rhombohedral Hg2AsCl (space group R3m, rhombohedral); revPBE+D3(BJ); calculated band-gap energy 0.00 eV